First-principles data

We ran r²SCAN on SrRhCl6 (strontium rhodium chloride) (R-3m) and found that its average DOS within approximately ±0.2 eV of the Fermi level is 0.584 states/eV per atom, its spin polarization near the Fermi level is -99.11 % and its largest single-site spin moment (m_max) is 0.580 Bohr magnetons.
When ordered Cd0.5Zn0.5GeO2 (Cmmm) is calculated with LDA, the average DOS within approximately ±0.2 eV of the Fermi level is 0.073 states/eV per atom.
We ran v2-sregTM on Mn2Ir intermetallic (C2/m) and found that its average DOS within approximately ±0.2 eV of the Fermi level is 0.989 states/eV per atom.
When HfTiMoPd intermetallic (P4mm) ((001) plane strained biaxially by +1.2%) is calculated with r²SCAN, the average DOS within approximately ±0.2 eV of the Fermi level is 0.653 states/eV per atom, the average electron speed at the Fermi level is 3.930 10⁵ m/s, the strain energy Es is 4.644 meV/atom and the average in-plane normal stress (+ tensile, − compressive) is 3.762 GPa.
We ran HSEsol on Ca3CoC4 (calcium cobalt carbide) (C2/m) and found that its average DOS within approximately ±0.2 eV of the Fermi level is 0.202 states/eV per atom.
When RhCu2Al4 intermetallic (Cmmm) ((001) plane strained biaxially by +2%) is calculated with HSE06, the average DOS within approximately ±0.2 eV of the Fermi level is 0.190 states/eV per atom.
When Cd6Cu (R-3) is calculated with PBEsol+SOC, the average DOS within approximately ±0.2 eV of the Fermi level is 0.304 states/eV per atom.
When Sc2NiAl3 intermetallic (R-3m) is calculated with PBEsol, the average DOS within approximately ±0.2 eV of the Fermi level is 0.769 states/eV per atom, the Hill shear modulus is 71.83 GPa, the Hill Young's modulus EH is 175.9 GPa, the C11 is 203.1 GPa, the C12 is 58.85 GPa and the C13 is 54.68 GPa.
When PbCdSnTe3 (lead cadmium tin telluride) (P3m1) ((0001) plane strained biaxially by +2.4%) is calculated with LDA, the average DOS within approximately ±0.2 eV of the Fermi level is 0.060 states/eV per atom.
When Ta3W2Ru3 intermetallic (Imm2) is calculated with N12, the average DOS within approximately ±0.2 eV of the Fermi level is 1.028 states/eV per atom.
We ran r²SCAN on Ca5Au4Mg (P4/mmm) and found that its average DOS within approximately ±0.2 eV of the Fermi level is 0.651 states/eV per atom.
We ran PBEsol on ZrRu5Si4 (zirconium ruthenium silicide) (P4/mmm) (under +1.12% shear between [001] and [100]) and found that its average DOS within approximately ±0.2 eV of the Fermi level is 0.395 states/eV per atom, its strain energy Es is 0.126 meV/atom and its tangential stress is 0.376 GPa.
We ran PBEsol on Hg2Sn2STe3 (Pmmm) and found that its average DOS within approximately ±0.2 eV of the Fermi level is 0.353 states/eV per atom.
When W4Ru5Ag intermetallic (C2/m) is calculated with AM05, the average DOS within approximately ±0.2 eV of the Fermi level is 0.633 states/eV per atom.
When Ba2ScBiN6 (P4/mmm) is calculated with r²SCAN, the average DOS within approximately ±0.2 eV of the Fermi level is 1.046 states/eV per atom.
We ran r²SCAN on Na2AgAuSe2 (P-6m2) (on the lattice of Na2AgAuTe2) and found that its average DOS within approximately ±0.2 eV of the Fermi level is 0.046 states/eV per atom.
When CrFe5Al2 intermetallic (I4/mmm) is calculated with rVV10, the average DOS within approximately ±0.2 eV of the Fermi level is 0.880 states/eV per atom, the spin polarization near the Fermi level is 44.77 % and the largest single-site spin moment (m_max) is 2.192 Bohr magnetons.
When Mn2IrCo2PdGa2 (P-4m2) (-1.2% biaxial strain in the (001) plane) is calculated with r²SCAN, the average DOS within approximately ±0.2 eV of the Fermi level is 0.342 states/eV per atom, the spin polarization near the Fermi level is 24.53 %, the largest single-site spin moment (m_max) is 3.552 Bohr magnetons, the strain energy Es is 2.365 meV/atom and the average in-plane normal stress (+ tensile, − compressive) is -2.058 GPa.
We ran PBEsol on Sc2InS (R3m) (+3.38% shear strain between [0001] and [1-100]) and found that its average DOS within approximately ±0.2 eV of the Fermi level is 0.546 states/eV per atom, its average electron speed at the Fermi level is 3.594 10⁵ m/s, its strain energy Es is 4.020 meV/atom and its tangential stress is 1.894 GPa.
Experiment gives unstrained Co2MnSi (Heusler, Fm-3m) an ordered moment of 3.57 μB (for Mn). We ran TM on Heusler Co2MnSi (+2.4% equibiaxial strain in (001), other strain components zero) and found that its average DOS within approximately ±0.2 eV of the Fermi level is 0.329 states/eV per atom, its average electron speed at the Fermi level is 4.829 10⁵ m/s, its spin polarization near the Fermi level is 99.90 %, its largest single-site spin moment (m_max) is 3.020 Bohr magnetons, its strain energy Es is 19.96 meV/atom and its average in-plane normal stress (+ tensile, − compressive) is 11.88 GPa.
We ran r2SCAN+D3(BJ)-ATM on Se4SiY5 (I4/m) and found that its average DOS within approximately ±0.2 eV of the Fermi level is 0.415 states/eV per atom.
We ran HLE17 on VFeIrNi intermetallic (Pmmm) ((001) plane strained biaxially by -0.5%) (remark: doubtful) and found that its average DOS within approximately ±0.2 eV of the Fermi level is 0.662 states/eV per atom, its average electron speed at the Fermi level is 3.952 10⁵ m/s, its spin polarization near the Fermi level is -53.10 % and its largest single-site spin moment (m_max) is 2.835 Bohr magnetons.
We ran LAK on A15 Mo3Pt (Pm-3n) (at 5 GPa) and found that its average DOS within approximately ±0.2 eV of the Fermi level is 1.082 states/eV per atom.
We ran PBEsol on CSi3 (Pmmn) and found that its average DOS within approximately ±0.2 eV of the Fermi level is 0.136 states/eV per atom.